HCl_ads on cobalt (0001) was studied in rev-vdW-DF2, where its nearest-neighbour Cl_ads–Co_surf distance equals 2.63 Å and its internal Cl-H bond length of the adsorbate equals 1.30 Å.